DFT results

orthorhombic BeNaN (Cmce) / QSGW / computed band gap: 4.24 eV
CuMgZnAlSe4 (I-4) / HSE06 hybrid DFT / computed band gap: 2.53 eV
hexagonal Ca3SbBO3 (P63/mmc) / HSE06 hybrid DFT / computed band gap: 2.89 eV
orthorhombic BeCd2O3 (Cmc21) / HSE06 hybrid DFT / computed band gap: 2.20 eV
monoclinic Ag23S8Br8Cl (Pm) / r2SCANh / computed band gap: 1.69 eV
G-phase Ni16Hf6Ge7 / r2SCAN meta-GGA / computed band gap: 0.00 eV
tetragonal Sc12BaS14 (P4/mmm) / r2SCAN meta-GGA / computed band gap: 0.00 eV
monoclinic MgLi3Cs4AsTe3 (C2/m) / HSE06+D3 / computed band gap: 2.36 eV
tetragonal YCsTe4 (P4/nmm) / HSE06 hybrid DFT / computed band gap: 0.00 eV
monoclinic Sn4Cd2Ag8GdNaSe8S8 (C2) / r2SCAN+rVV10 / computed band gap: 0.64 eV
hexagonal W4VMnSe12 (P-6) / HSE06 hybrid DFT / computed band gap: 0.55 eV
Na2CaBr4 (I4/mmm) / DD-r2SCANH with spin-orbit coupling / computed band gap: 7.20 eV